Q: What does PET-MAD-S 1.6 (machine-learned potential) give for a (100)-oriented Sr2HfS4 surface (space group Pbam, No. 55) (10.9 Å slab)?
A: The surface energy is 1.0 J/m^2.

Q: What does SevenNet-l3i5 (machine-learned potential) give for a (10-10)-oriented FeCo3 surface (space group P-3m1, No. 164) (4.2 Å slab)?
A: The surface energy is 2.0 J/m^2.

Q: What does DFT (PBEsol) give for a (10-10)-oriented SrCaGe surface (space group P-62m, No. 189) (6.9 Å slab)?
A: The surface energy is 0.7 J/m^2.

Task: estimate the hybrid DFT (HSE06) result for a (100)-oriented AgSbS2 surface (space group Pnma, No. 62) (12.4 Å slab).
Answer: surface energy 0.3 J/m^2

Q: What does MACE-MPA-0 (machine-learned potential) give for the (110) surface of TaW2Mo8 (space group C2/m) (4.1 Å film)?
A: The surface energy is 3.0 J/m^2.

Task: estimate the HISS+SOC result for a (010)-oriented Zn3SeTe2 surface (space group Cc, No. 9) (12.6 Å slab) (remark: doubtful: it includes the strain energy of another functional's geometry).
Answer: surface energy 0.4 J/m^2

Task: estimate the DFT (PBEsol) result for a (001)-oriented Ni5Al surface (space group Pmmn, No. 59) (9.9 Å slab).
Answer: surface energy 2.5 J/m^2

Task: estimate the DFT (PBEsol) result for a (11-20)-oriented TlGeSbBr6 surface (space group P312, No. 149) (14.3 Å slab).
Answer: surface energy 0.1 J/m^2

Task: estimate the DFT (PBEsol) result for a (10-11)-oriented D019 WIr3 surface (space group P63/mmc, No. 194) (6.4 Å slab).
Answer: surface energy 3.6 J/m^2

Q: What does PET-OMAD-S (machine-learned potential) give for a (100)-oriented YIr3 surface (space group C2/m, No. 12) (8.6 Å slab)?
A: The surface energy is 2.0 J/m^2.

Q: What does DFT-LDA give for a (110)-oriented Pt5Ni4Cu surface (space group P4/mmm, No. 123) (7.6 Å slab) (remark: doubtful: it includes the strain energy of another functional's geometry)?
A: The surface energy is 2.8 J/m^2.

Task: estimate the DFT (PBEsol) result for a (10-11)-oriented Zr6Fe7 surface (space group R-3m, No. 166) (4.2 Å slab).
Answer: surface energy 2.4 J/m^2

Task: estimate the DFT (r2SCAN) result for a (10-10)-oriented YNiSn surface (space group P-62m, No. 189) (12.5 Å slab).
Answer: surface energy 1.5 J/m^2

Task: estimate the AM05 result for a (11-20)-oriented Hf2Ta2CN3 surface (space group P-3m1, No. 164) (6.1 Å slab) (remark: doubtful: it includes the strain energy of another functional's geometry).
Answer: surface energy 3.1 J/m^2

Task: estimate the DFT (r2SCAN) result for a (10-10)-oriented Li2BaMg2Si2 surface (space group R-3m, No. 166) (6.5 Å slab) (remark: doubtful: it includes the strain energy of another functional's geometry).
Answer: surface energy 1.0 J/m^2

Task: estimate the DFT (PBEsol) result for the (11-20) surface of CsIrS2 (space group P63/mmc) (7.5 Å film).
Answer: surface energy 0.7 J/m^2

Task: estimate the GAM result for a (100)-oriented CsTiSeS2 surface (space group P-1, No. 2) (21.5 Å slab) (remark: doubtful: it includes the strain energy of another functional's geometry).
Answer: surface energy 0.2 J/m^2

Q: What does DFT (PBEsol) give for a (010)-oriented Sc3BiS6 surface (space group P21/m, No. 11) (5.6 Å slab)?
A: The surface energy is 0.8 J/m^2.

Q: What does DFT (PBEsol) give for the (010) surface of Rb2Se5 (space group C2/m) (12.7 Å film)?
A: The surface energy is 0.3 J/m^2.

Q: What does HISS+SOC give for a (100)-oriented NaCa3Bi2H surface (space group Immm, No. 71) (6.9 Å slab) (remark: doubtful: it includes the strain energy of another functional's geometry)?
A: The surface energy is 0.9 J/m^2.

Task: estimate the DFT (PBEsol) result for the (001) surface of CrSbSe (space group P213) (12.6 Å film).
Answer: surface energy 0.8 J/m^2

Task: estimate the DFT (PBEsol) result for the (100) surface of FeNi4Al (space group C2/m) (3.8 Å film).
Answer: surface energy 2.7 J/m^2

Task: estimate the hybrid DFT (HSE06) result for the (110) surface of ZrPdIn2 (space group Cmcm) (8.1 Å film) (remark: doubtful: it includes the strain energy of another functional's geometry).
Answer: surface energy 1.5 J/m^2

Q: What does HISS give for a (101)-oriented SrCu4Ga4 surface (space group I4/m, No. 87) (7.9 Å slab) (remark: doubtful: it includes the strain energy of another functional's geometry)?
A: The surface energy is 1.0 J/m^2.

Q: What does r2SCAN+D3(BJ)+SOC give for a (101)-oriented La2Au2Al surface (space group P4/mbm, No. 127) (10.8 Å slab) (remark: doubtful: it includes the strain energy of another functional's geometry)?
A: The surface energy is 1.2 J/m^2.

Task: estimate the PET-OMat-S (machine-learned potential) result for a (110)-oriented Sc5Co4Ga surface (space group P4/mmm, No. 123) (4.4 Å slab).
Answer: surface energy 1.3 J/m^2

Task: estimate the SevenNet-0 (machine-learned potential) result for a (110)-oriented RuRh2NiAl4 surface (space group P4mm, No. 99) (6.3 Å slab).
Answer: surface energy 1.8 J/m^2

Task: estimate the DFT (PBEsol) result for a (110)-oriented WPt2Cu surface (space group P4/mmm, No. 123) (3.9 Å slab).
Answer: surface energy 2.6 J/m^2

Task: estimate the DFT-LDA result for the (010) surface of Al2Ge2O7 (space group P21/c) (14.4 Å film) (remark: doubtful: it includes the strain energy of another functional's geometry).
Answer: surface energy 1.2 J/m^2

Task: estimate the DFT-LDA result for a (100)-oriented CaZn2GaAl surface (space group I-4m2, No. 119) (4.1 Å slab) (remark: doubtful: it includes the strain energy of another functional's geometry).
Answer: surface energy 1.3 J/m^2

Task: estimate the vdW-DF result for the (11-20) surface of LaYNi4Sn2 (space group P-6m2) (10.9 Å film) (remark: doubtful: it includes the strain energy of another functional's geometry).
Answer: surface energy 1.3 J/m^2

Q: What does WC give for a (001)-oriented Zr6Ru5Pd surface (space group Immm, No. 71) (6.9 Å slab) (remark: doubtful: it includes the strain energy of another functional's geometry)?
A: The surface energy is 2.4 J/m^2.